Calculated properties

Ni4Mn4Pd4CoFe3 (space group P2/m) by HSE06 (remark: doubtful: it includes the strain energy of another functional's geometry) -> energy of mixing from CoPdMnNi and FePdMnNi in the R-3m structure -120.1 meV/atom
Ni2Mn2Pd2CoFe (space group P2/m) by r²SCAN (remark: doubtful: it includes the strain energy of another functional's geometry) -> energy of mixing from CoPdMnNi and FePdMnNi in the R-3m structure -33.37 meV/atom